Simulation summary

Calculations on Sc2Cd2C (R-3m) with r2SCAN meta-GGA yield a C-site Vzz of 0.91 ×10²¹ V/m² and a quadrupole asymmetry parameter for carbon of 0.00. Calculations on FePd5Au6 (Immm) with r2SCAN meta-GGA yield a Fe-site Vzz of 5.05 ×10²¹ V/m² and a quadrupole asymmetry parameter for iron of 0.00. With r2SCAN meta-GGA, we obtain for ScRhGe (P4/nmm) a Ge-site Vzz of -5.43 ×10²¹ V/m², a quadrupole asymmetry parameter for germanium of 0.00, an abs(CQ) for Ge of 25.8 MHz and a highest zero-field quadrupole resonance frequency of the Ge nuclei of 4.29 MHz. Calculations on Pd8Bi2S (Immm) with r2SCAN meta-GGA yield a Bi-site Vzz of -16.9 ×10²¹ V/m², a quadrupole asymmetry parameter for bismuth of 0.89, an abs(CQ) for Bi of 173 MHz, a highest zero-field quadrupole resonance frequency of the Bi nuclei of 26.9 MHz, a S-site Vzz of 1.37 ×10²¹ V/m² and a quadrupole asymmetry parameter for sulfur of 0.76. Calculations on Rb2In7Bi (P-4m2) with r2SCAN meta-GGA yield a Rb-site Vzz of -0.98 ×10²¹ V/m², a quadrupole asymmetry parameter for rubidium of 0.67, an abs(CQ) for Rb of 3.16 MHz, a highest zero-field quadrupole resonance frequency of the Rb nuclei of 1.69 MHz, a Bi-site Vzz of -40.2 ×10²¹ V/m² and a quadrupole asymmetry parameter for bismuth of 0.00. Calculations on ErMn6Sn6 (P6/mmm) with r2SCAN meta-GGA yield a Mn-site Vzz of -3.93 ×10²¹ V/m², a quadrupole asymmetry parameter for manganese of 0.56, an abs(CQ) for Mn of 31.3 MHz and a highest zero-field quadrupole resonance frequency of the Mn nuclei of 8.91 MHz. With r2SCAN+rVV10, we obtain for Tl5SbSe4 (C2/m) a Sb-site Vzz of -1.23 ×10²¹ V/m², a quadrupole asymmetry parameter for antimony of 0.50, an abs(CQ) for Sb of 16.2 MHz and a highest zero-field quadrupole resonance frequency of the Sb nuclei of 4.64 MHz. Calculations on MnAuGa (P-6m2) with r2SCAN meta-GGA yield a Mn-site Vzz of -1.00 ×10²¹ V/m², a quadrupole asymmetry parameter for manganese of 0.00, an abs(CQ) for Mn of 7.99 MHz, a highest zero-field quadrupole resonance frequency of the Mn nuclei of 2.40 MHz, a Ga-site Vzz of 9.37 ×10²¹ V/m² and a quadrupole asymmetry parameter for gallium of 0.00. With r2SCAN+rVV10, we obtain for Cs4InSbBr12 (P4/mmm) a Cs-site Vzz of -1.89 ×10²¹ V/m², a quadrupole asymmetry parameter for cesium of 0.57, an abs(CQ) for Cs of 0.157 MHz, a highest zero-field quadrupole resonance frequency of the Cs nuclei of 0.032 MHz, an In-site Vzz of 2.41 ×10²¹ V/m² and a quadrupole asymmetry parameter for indium of 0.00. With r2SCAN+U, we obtain for MnMoO3(SeO3)·H2O (P-1) a Mo-site Vzz of 8.02 ×10²¹ V/m², a quadrupole asymmetry parameter for molybdenum of 0.32, an abs(CQ) for Mo of 4.27 MHz, a highest zero-field quadrupole resonance frequency of the Mo nuclei of 1.26 MHz, a Se-site Vzz of -37.2 ×10²¹ V/m² and a quadrupole asymmetry parameter for selenium of 0.49. Calculations on Co6Sn4B (P63/mmc) with r2SCAN meta-GGA yield a Co-site Vzz of -3.31 ×10²¹ V/m², a quadrupole asymmetry parameter for cobalt of 0.62, an abs(CQ) for Co of 33.6 MHz, a highest zero-field quadrupole resonance frequency of the Co nuclei of 6.91 MHz, a B-site Vzz of -0.23 ×10²¹ V/m² and a quadrupole asymmetry parameter for boron of 0.01. With r2SCAN+rVV10, we obtain for Ag2HgI3Br (Cm) an Ag-site Vzz of -1.95 ×10²¹ V/m², a quadrupole asymmetry parameter for silver of 0.46, a Br-site Vzz of -14.4 ×10²¹ V/m², a quadrupole asymmetry parameter for bromine of 1, an abs(CQ) for Br of 107 MHz and a highest zero-field quadrupole resonance frequency of the Br nuclei of 61.9 MHz. Calculations on TlAg2RhF6 (R-3) with r2SCAN meta-GGA yield a Tl-site Vzz of 4.65 ×10²¹ V/m², a quadrupole asymmetry parameter for thallium of 0.00, an Ag-site Vzz of 8.23 ×10²¹ V/m², a quadrupole asymmetry parameter for silver of 0.00, a Rh-site Vzz of -1.81 ×10²¹ V/m² and a quadrupole asymmetry parameter for rhodium of 0.00. Calculations on PdSeICl (P-1) with r2SCAN+rVV10 yield a Se-site Vzz of 34.7 ×10²¹ V/m², a quadrupole asymmetry parameter for selenium of 0.15, an I-site Vzz of 111 ×10²¹ V/m², a quadrupole asymmetry parameter for iodine of 0.06, an abs(CQ) for I of 1844 MHz and a highest zero-field quadrupole resonance frequency of the I nuclei of 553 MHz. Calculations on Tl3OBr (P63/mmc) with r2SCAN+rVV10 yield a Tl-site Vzz of -24.9 ×10²¹ V/m², a quadrupole asymmetry parameter for thallium of 0.92, an O-site Vzz of -1.30 ×10²¹ V/m², a quadrupole asymmetry parameter for oxygen of 0.00, an abs(CQ) for O of 0.807 MHz and a highest zero-field quadrupole resonance frequency of the O nuclei of 0.242 MHz. With r2SCAN meta-GGA, we obtain for Zr2As (I4/mmm) an As-site Vzz of -1.00 ×10²¹ V/m², a quadrupole asymmetry parameter for arsenic of 0.00, an abs(CQ) for As of 7.54 MHz and a highest zero-field quadrupole resonance frequency of the As nuclei of 3.77 MHz.